{"compound": "Rb₃RhF₇", "space_group": "Cm, #8", "method": "r2SCAN meta-GGA", "density-of-states mass of conduction electrons [m₀]": 15, "effective conduction band density of states (300 K) [per cm³]": 1.5e+21, "ΔE to next CB (same spin) [eV]": 2.48, "energy separation to the opposite-spin conduction band minimum [eV]": 2.28, "hole mass [m₀]": 19, "density of states effective mass of holes [m₀]": 8.3}
{"compound": "ScPd₂Zn", "space_group": "Fm3̄m, #225", "method": "r2SCAN meta-GGA", "shear modulus [GPa]": 19.4, "Young's modulus [GPa]": 55.6, "Poisson's ratio (μ)": 0.43, "volumetric mass density [g/cc]": 8.52, "bulk modulus [GPa]": 136, "universal elastic anisotropy (A_U)": 25}
{"compound": "AgMo₆Br₁₃", "space_group": "P1̄, #2", "method": "r2SCAN+U+rVV10", "Mo–Br nearest-neighbor distance [angstrom]": 2.58, "Ag–Br nearest-neighbor distance [angstrom]": 2.65}
{"compound": "Sc3Rh4P4", "space_group": "Immm", "method": "r2SCAN meta-GGA", "avg. Bader vol. (Sc) [Å3]": 10.3, "avg. Bader vol. (Rh) [Å3]": 16.4, "avg. Bader vol. (P) [Å3]": 16.9}
{"compound": "BaZr₂F₁₁", "space_group": "Ibam, #72", "method": "r2SCAN meta-GGA", "zz component of the Ba electric-field-gradient tensor in its principal axis system [×10²¹ V/m²]": -0.67, "EFG asymmetry parameter η at the Ba site": 0.41, "Ba NQCC (absolute value) [MHz]": 3.83, "highest nuclear quadrupole resonance frequency of barium [MHz]": 1.97, "zz component of the Zr electric-field-gradient tensor in its principal axis system [×10²¹ V/m²]": 10.1, "EFG asymmetry parameter η at the Zr site": 0.64}
{"compound": "SrAs₂P", "space_group": "C2/m, #12", "method": "r2SCAN meta-GGA", "stiffness matrix element C44 [GPa]": 7.2, "stiffness matrix element C55 [GPa]": 31.9, "stiffness matrix element C66 [GPa]": 37.6, "stiffness matrix element C15 [GPa]": -4.0, "stiffness matrix element C25 [GPa]": 2.3, "stiffness matrix element C35 [GPa]": 8.0}
{"compound": "YTi₂Nb", "space_group": "P4/mmm, #123", "method": "r2SCAN meta-GGA", "zz component of the Y electric-field-gradient tensor in its principal axis system [×10²¹ V/m²]": -8.87, "EFG asymmetry parameter η at the Y site": 0.00, "zz component of the Ti electric-field-gradient tensor in its principal axis system [×10²¹ V/m²]": 2.79, "EFG asymmetry parameter η at the Ti site": 0.00, "Ti NQCC (absolute value) [MHz]": 16.7, "highest nuclear quadrupole resonance frequency of titanium [MHz]": 3.57}
{"compound": "InIBr", "space_group": "C2", "method": "r2SCAN+rVV10", "b-axis hole mass m_h,b [m₀]": 0.76, "hole effective mass at 2° from the normal to the bc plane [m₀]": 0.80, "effective mass of holes at 2° to the c-axis [m₀]": 1.9}
{"compound": "AgV₄Te₈", "space_group": "R3̄m, #166", "method": "r2SCAN+rVV10", "net magnetization [Bohr magnetons per atom]": 0.0}
{"compound": "Ca2RuPt3Si4", "space_group": "P-4m2", "method": "r2SCAN meta-GGA", "volume per atom [A^3/atom]": 17}
{"compound": "TiPdGe", "space_group": "P6₃mc, #186", "method": "r2SCAN meta-GGA", "theoretical E_gap [eV]": 0.0}
{"compound": "SrY₂PtO₅", "space_group": "P4/mbm, #127", "method": "r2SCAN meta-GGA", "number of electrons in occupied 4d states per Y atom": 1.2, "centroid of the occupied Y 4d PDOS (E_VBM = 0) [eV]": -3.55, "number of electrons in occupied 5d states per Pt atom": 8.3, "centroid of the occupied Pt 5d PDOS (E_VBM = 0) [eV]": -2.65, "number of electrons in occupied 2p states per O atom": 5.0, "centroid of the occupied O 2p PDOS (E_VBM = 0) [eV]": -3.21}
{"compound": "CsIn₂CrF₆", "space_group": "Pnnm, #58", "method": "r2SCAN+U", "Cr–F nearest-neighbor distance [angstrom]": 1.93, "In–F nearest-neighbor distance [angstrom]": 2.32, "Cs–F nearest-neighbor distance [angstrom]": 3.01}
{"compound": "Ba₂AgZn", "space_group": "R3m, #160", "method": "r2SCAN+rVV10", "average partial charge on barium by Bader partitioning [e]": 0.79, "average partial charge on silver by Bader partitioning [e]": -1.00, "average partial charge on zinc by Bader partitioning [e]": -0.59}
{"compound": "Rb3NaPa2Te6", "space_group": "C2/m", "method": "r2SCAN+rVV10", "avg. Bader vol. (Rb) [Å3]": 30.1, "avg. Bader vol. (Na) [Å3]": 10.5, "avg. Bader vol. (Pa) [Å3]": 23.8, "avg. Bader vol. (Te) [Å3]": 52.2}
{"compound": "V₃OF₇", "space_group": "C222₁, #20", "method": "r2SCAN+U", "stiffness matrix element C11 [GPa]": 237, "stiffness matrix element C12 [GPa]": 32.9, "stiffness matrix element C13 [GPa]": 43.8, "stiffness matrix element C22 [GPa]": 109, "stiffness matrix element C23 [GPa]": 80.3, "stiffness matrix element C33 [GPa]": 206}